When the (001) surface of ZrCrSi (Pnma) (ending in Zr over Si) is calculated with r2SCAN meta-GGA, the μ_loc (topmost Cr atoms) is 3.25 Bohr magnetons.
We ran r2SCAN meta-GGA on the (0001) face of Er (P63/mmc, No. 194) (Er termination above Er) (remark: 4f moments left out) and found that its μ_loc (topmost Er atoms) is 0.17 Bohr magnetons.
We ran r2SCAN meta-GGA on the (100) face of Al1 Bi2 Ti4 (I4/mcm, No. 140) (Ti termination above Bi) and found that its μ_loc (topmost Ti atoms) is 0.90 Bohr magnetons.
When the (211) face of Cr1 Si3 Ti4 (I4/mcm, No. 140) (Ti termination above 2 Ti) is calculated with r2SCAN meta-GGA, the μ_loc (topmost Cr atoms) is 3.09 Bohr magnetons.
We ran r2SCAN meta-GGA on the (20-1) face of As2 Ba2 Mn2 O1 (C2/m, No. 12) (As termination above Mn) and found that its μ_loc (topmost Mn atoms) is 3.73 Bohr magnetons.
We ran r²SCAN+U on the (0001) surface of CaFe2O(BO3)2 (R32) (ending in half a plane of Ca over O3B) and found that its μ_loc (topmost Fe atoms) is 3.69 Bohr magnetons.
When the (010) face of Ca2 Co1 O6 Te1 (P21/c, No. 14) (O termination above O) is calculated with r²SCAN+U, the μ_loc (topmost Co atoms) is 2.47 Bohr magnetons.
We ran r²SCAN+U on the (51-1) face of Ca5 Mn1 O6 (C2/m, No. 12) (Ca5 Mn1 O6 termination above Ca5 Mn1 O6) and found that its μ_loc (topmost Mn atoms) is 4.19 Bohr magnetons.
When the (11-20) face of B2 Co3 Lu1 (P6/mmm, No. 191) (a half-occupied layer of Co termination above LuCoB2) is calculated with r2SCAN meta-GGA, the μ_loc (topmost Co atoms) is 1.67 Bohr magnetons.
When the (001) face of Br3 Cs1 Eu1 (Pnma, No. 62) (2 Br termination above Br) is calculated with r²SCAN+rVV10, the μ_loc (topmost Eu atoms) is 6.88 Bohr magnetons.
We ran r2SCAN meta-GGA on the (111) surface of Gd2CuO4 (Cmce) (ending in half a plane of O over 2 Gd) and found that its μ_loc (topmost Cu atoms) is 0.48 Bohr magnetons.
When the (210) face of B1 Mn1 W1 (Pnma, No. 62) (B termination above W) is calculated with r2SCAN meta-GGA, the μ_loc (topmost Mn atoms) is 3.14 Bohr magnetons.
We ran r²SCAN+U on the (110) face of Mg2 Ni1 O8 Ta2 (C2/c, No. 15) (O termination above O) and found that its μ_loc (topmost Ni atoms) is 1.64 Bohr magnetons.
We ran r²SCAN+U on the (01-12) face of Co1 F6 Mo1 (R-3, No. 148) (a half-occupied layer of F termination above 2 F and CoMo) and found that its μ_loc (topmost Co atoms) is 2.59 Bohr magnetons and its μ_loc (topmost Mo atoms) is 1.00 Bohr magnetons.
When the (111) surface of La2NiScO6 (P21/c) (ending in 4 O over O) is calculated with r²SCAN+U, the μ_loc (topmost Ni atoms) is 0.96 Bohr magnetons.
When the (101) surface of LiEuSb (Pnma) (ending in Sb over 2 Eu) is calculated with r²SCAN+rVV10, the μ_loc (topmost Eu atoms) is 6.92 Bohr magnetons.